Computed values

[rev-vdW-DF2] SnZrSe3Te in Pm: density of states within about 0.2 eV of the Fermi level = 0.202 states/eV per atom
[DFT-HSE06] WMo5N3 in P3m1, +1% biaxial strain in the (0001) plane: volume = 11.9 Å³ per atom
[DFT-HSE06] YbH4P2 in I41/amd, No. 141 (remark: 4f levels left out): calculated band gap = 2.94 eV
[DFT-r2SCAN] AuAg3Co3Rh in P-4m2, No. 115 (remark: doubtful: it relaxed to a cell whose proportions differ from the given one's by over 8%): density of states within about 0.2 eV of the Fermi level = 0.678 states/eV per atom, spin polarisation near the Fermi level = -62.67 %, largest spin moment on one atom = 2.131 μB
[MACE-MPA-0+D3(BJ) (machine-learned potential)] AuLiH2S2 in Pm, No. 6, at 6 GPa: volume = 13.1 Å³ per atom
[r2SCAN+rVV10] Fe2OTeCl2 in Pmmn, No. 59, at 1 GPa: lattice constant a = 3.355 Å, lattice constant b = 4.805 Å, lattice constant c = 14.03 Å, density = 4.792 g/cm³, mean distance to the nearest neighbour = 2.295 Å, mean distance from the Fe site to its 2 nearest neighbours = 2.091 Å
[rev-vdW-DF2] Sn2S3Se in P-1, No. 2, -1.2% biaxial strain in the (001) plane (remark: doubtful): hole mass (harmonic mean over directions) = 1.341 m_e
[DFT-PBEsol] HgZnCdMgTe4 in Pmm2, No. 25, +1% uniaxial strain along [010]: hole mass (harmonic mean over directions) = 0.166 m_e, energy relative to the unstrained cell = 0.395 meV/atom, uniaxial stress, positive in tension = 0.430 GPa
[r2SCAN-L] Cs2TcF6 in P-3m1, +0.75% shear strain between [1-100] and [0001] (remark: doubtful: the average over energy may be far from the value at the Fermi level itself, and can even change the other way): density of states within about 0.2 eV of the Fermi level = 1.829 states/eV per atom
[rVV10] ZrMoSeTe3 in P3m1, No. 156: density = 6.490 g/cm³, mean distance to the nearest neighbour = 2.785 Å, lattice constant a = 3.725 Å, lattice constant c = 27.63 Å, mean distance from the Zr site to its 6 nearest neighbours = 2.821 Å
[SG4] Sc5PSe4 in I4/m: energy of formation = -1.68 eV per atom
[DFT-PBEsol] LaIn3As2 in P-3m1, No. 164: energy of formation = -0.38 eV per atom
[OFR2] CuNpSe2 in P21/c, No. 14 (remark: doubtful: it includes the strain energy of another functional's geometry): energy of formation = -0.88 eV per atom
[PET-OMat-S (machine-learned potential)] W5Ti2 in C2/m, No. 12, -0.8% uniaxial strain along [010]: volume = 16.1 Å³ per atom
[HSE06+BSE] PbTiAs2O8 in C2/m: binding energy of the lowest direct exciton = 0.874 eV, reflectance at 589 nm = 13.80 %, refractive index at 589 nm = 2.182
[r2SCAN+D3(BJ)] MoWNb2Se8 in Pmm2, No. 25, +2.25% uniaxial strain along [100]: lattice constant a = 3.455 Å, lattice constant b = 12.88 Å, lattice constant c = 5.813 Å, density = 7.045 g/cm³, mean distance to the nearest neighbour = 2.555 Å, shortest distance from Nb to its first shell of neighbours = 2.574 Å
[DFT-r2SCAN] CdSnPb2Te4 in R3m, No. 160, R3m order with 20% unlike pairs: density = 7.391 g/cm³, mean distance to the nearest neighbour = 3.163 Å
[PET-OMat-S (machine-learned potential)] Rh3Mn2Sb in P-3m1, No. 164: bulk modulus = 168 GPa
[MS0] CrHfZrC in P-6m2, No. 187: density of states within about 0.2 eV of the Fermi level = 0.719 states/eV per atom, spin polarisation near the Fermi level = -16.53 %, largest spin moment on one atom = 1.782 μB
[DFT-PBEsol] MgCdSe2 in P3m1: density = 4.497 g/cm³, mean distance to the nearest neighbour = 2.592 Å, lattice constant a = 4.265 Å, lattice constant c = 6.906 Å, mean distance from the Cd site to its 4 nearest neighbours = 2.631 Å
[TM] CuAlTe2 in I-42d, -3% biaxial strain in the (001) plane: calculated band gap = 1.42 eV [measured: unstrained CuAlTe2 (I-42d): band gap = 2.06 eV (approximate)]
[PBEsol+DMFT] MnLiCs2Cl6 in Fm-3m, No. 225: calculated band gap = 0.00 eV
[rev-vdW-DF2] FeGe6Se3Te4 in R3m, No. 160: volume = 24.1 Å³ per atom
[DFT-HSE06] Ni2AuIO6 in R3, No. 146, on the lattice of AgNi2IO6 (remark: doubtful: the cells may be in different spin or electronic states, so their differences needn't come from the stated change): net moment = 0.20 μB per atom
[DFT-r2SCAN] MoV5Si2 in P-4m2, No. 115: density of states within about 0.2 eV of the Fermi level = 1.170 states/eV per atom
[PBEsol+SOC] Cs2WBr6 in Fm-3m: density of states within about 0.2 eV of the Fermi level = 0.981 states/eV per atom
[DFT-PBEsol] Al2InCo in Cmcm, No. 63: bulk modulus = 105 GPa
[DFT-r2SCAN] Mg2Cd2S3Se in R3m, on the lattice of Mg2Zn2S3Se: mean electron mass = 0.23 electron masses
[DFT-r2SCAN] Ba3C in Cmme, No. 67: energy of formation = 0.47 eV per atom
[r2SCAN+rVV10] GePtS2Te2 in P-3m1, No. 164: energy of formation = -0.27 eV per atom
[DFT-r2SCAN] InMnAgTe3 in Cm, No. 8, spins up-up-down: largest spin moment on one atom = 4.370 μB, energy relative to the parallel start = -22.11 meV per Mn atom
[DFT-HSE06] zinc germanate in I-42d, No. 122: calculated band gap = 3.85 eV [measured: Zn2GeO4 (R-3): band gap = 4.68 eV]